Computed values

When an N atom (in a molecule with no bond to the surface; bonded to 3 C) of intact adsorbed NEt3 on bare Cu(111) (coverage 1.14 per nm²) is calculated with r²SCAN ΔSCF on r²SCAN+rVV10 geometries (remark: not checked against measurements), the initial-state part of the N 1s shift (relative to N bonded to 3 C in gaseous NEt3, after adding the adsorbate-free surface's work function) is 1.98 eV.